Q: What does r2SCAN+U give for Na2MnU2(C2O4)6·4H2O (P-1)?
A: The calculated least direct gap is 1.61 eV and the calculated band gap with spin-orbit coupling is 1.55 eV.

Task: estimate the HSE06 result for VO2F (P212121).
Answer: calculated least direct gap 3.52 eV and calculated band gap with spin-orbit coupling 3.51 eV

Task: estimate the r2SCAN+rVV10 result for CuN4H12I4 (C2/m).
Answer: calculated least direct gap 1.74 eV and calculated band gap with spin-orbit coupling 1.57 eV

Task: estimate the HSE06 result for LaHO (P4/nmm).
Answer: calculated least direct gap 3.69 eV and calculated band gap with spin-orbit coupling 3.41 eV